Calculated properties

| Compound | Space group | Case | Method | Remark | Formation energy [eV] |
|---|---|---|---|---|---|
| α-cristobalite SiO2 | P41212 | neutral O interstitial, 24-atom cell, O-rich | MACE-MPA-0 (machine-learned potential) | - | 1.78 |
| Fe6PtNi | P4/mmm | neutral Ni-on-Pt antisite, 32-atom cell, from the pure elements | PBEsol | - | 0.43 |
| Sc₄IrCuAl₂ | R3̄m | neutral Sc-site vacancy (next to 4 Al, 3 Cu and 1 Ir), biaxially strained by +0.5% in the (0001) plane ({111} in cubic notation), cell of 32 atoms, elemental reference states | PET-MAD-S 1.6 (machine-learned potential) | - | 1.87 |
| InGaBAs3 | P3m1 | neutral In vacancy, 24-atom cell, from the pure elements | PET-MAD-S 1.6 (machine-learned potential) | - | 2.18 |
| WMoS₂Te₂ | P3m1 | neutral antisite W on the Mo sublattice (next to 3 S and 3 Te), relative to the pure elements, supercell of 36 atoms | rev-vdW-DF2 | - | 0.41 |
| ordered AlAs₀.₅Sb₀.₅ | P1 | neutral Sb-site vacancy (site 3 of 3), relative to the pure elements, supercell of 24 atoms | RPBE | doubtful: it includes the strain energy of another functional's geometry | 2.92 |
| GaB₅As₆ | Pmm2 | neutral antisite B on the As sublattice (site 3 of 4), relative to the pure elements, supercell of 24 atoms | PBEsol | doubtful | 2.42 |
| MgAl2TiO6 | P-3m1 | neutral Mg vacancy, 40-atom cell, from the pure elements | PBEsol | - | 9.53 |
| Al₇As₄Sb₃ | R3m | neutral antisite As on the Sb sublattice (site 3 of 3), relative to the pure elements, supercell of 42 atoms | PBEsol | - | -0.78 |
| TiNbCo₄ | F4̄3m | neutral Nb-site vacancy, relative to the pure elements, supercell of 24 atoms | SevenNet-l3i5 (machine-learned potential) | - | 2.22 |
| HfSnS4 | P-3m1 | neutral S-on-Sn antisite, 24-atom cell, from the pure elements | PET-OMat-S (machine-learned potential) | doubtful: it includes the strain energy of another functional's geometry | 2.88 |
| ordered MoSi₀.₅Ge₁.₅ | Pmc2₁ | neutral Si-site vacancy, relative to the pure elements, supercell of 24 atoms | vdW-DF | doubtful: it includes the strain energy of another functional's geometry | 1.75 |
| WMoCSi | P3m1 | neutral Si-site vacancy, relative to the pure elements, supercell of 36 atoms | PBEsol | - | 1.70 |
| InGa₂As₃ | Cm | neutral Ga-site vacancy, relative to the pure elements, supercell of 30 atoms | revPBE+D3 | doubtful: it includes the strain energy of another functional's geometry | 3.36 |
| ordered W₀.₅Mo₀.₅N | P6₃/mmc | neutral antisite Mo on the W sublattice, relative to the pure elements, supercell of 32 atoms | PBEsol | - | -0.58 |
| WGeSi | I4mm | neutral Ge vacancy, 27-atom cell, from the pure elements | PBE | doubtful: it includes the strain energy of another functional's geometry | 1.60 |
| cubic InN | - | neutral In-site vacancy, 32-atom supercell, In-rich conditions | LDA | doubtful: it includes the strain energy of another functional's geometry | 6.89 |
| TiVRuC | P3̄m1 | neutral C-site vacancy (next to 6 V), relative to the pure elements, supercell of 32 atoms | LDA | doubtful: it includes the strain energy of another functional's geometry | 2.23 |
| rutile IrO₂ | - | neutral Ir-site vacancy, 24-atom supercell, Ir-rich conditions | PET-OMat-S (machine-learned potential) | - | 2.63 |
| ordered Sc₀.₇₅Al₀.₂₅N | C2/m | neutral N-site vacancy (next to 1 Al and 5 Sc), relative to the pure elements, supercell of 32 atoms | r2SCAN | - | 4.10 |
| rock-salt PbTe | Fm-3m | neutral Pb interstitial, 32-atom cell, Te-rich | PET-OMat-S (machine-learned potential) | - | 2.60 |
| Ge₂Si₅C | I4̄ | neutral Li interstitial, relative to the pure elements, supercell of 32 atoms | WC | doubtful: it includes the strain energy of another functional's geometry | 0.44 |
| SnSSe | R3m | neutral antisite S on the Sn sublattice (site 1 of 2), relative to the pure elements, supercell of 24 atoms | LDA | - | 1.96 |
| MgPb₃O₄ | P4mm | neutral Pb-site vacancy (site 1 of 3), relative to the pure elements, supercell of 32 atoms | SCAN | doubtful: it includes the strain energy of another functional's geometry | 4.38 |
| Na₇Al₃O₈ | P1̄ | neutral Na-site vacancy (site 4 of 7), relative to the pure elements, supercell of 36 atoms | SevenNet-l3i5 (machine-learned potential) | - | 2.91 |
| InGa₅As₂Sb₄ | P3m1 | neutral Ga-site vacancy (site 4 of 5), relative to the pure elements, supercell of 36 atoms | r2SCAN+D4 | doubtful: it includes the strain energy of another functional's geometry | 2.54 |
| SiC₄ | R3m | neutral C-site vacancy (site 4 of 8), 40-atom supercell, Si-rich conditions | PET-OMat-S (machine-learned potential) | - | 5.25 |
| Al₆P₅N | P31m | neutral native N interstitial, relative to the pure elements, supercell of 36 atoms | r2SCAN | doubtful | 1.07 |
| WNbTe₄ | - | neutral antisite Nb on the Te sublattice (next to 2 Nb and 1 W) in a sheet, relative to the pure elements, supercell of 36 atoms | r2SCAN | - | 2.35 |
| KAu₄Sn₂ | I4/mcm | neutral native K interstitial, relative to the pure elements, supercell of 28 atoms | PBE | - | 0.67 |
| In₂GaAlN₄ | Pm | neutral native Ga interstitial, relative to the pure elements, supercell of 32 atoms | MS2 | doubtful: it includes the strain energy of another functional's geometry | 4.35 |
| Ba₂ZrHfO₆ | P4/mmm | neutral O-site vacancy (next to 2 Hf), relative to the pure elements, supercell of 30 atoms | PBEsol | - | 6.76 |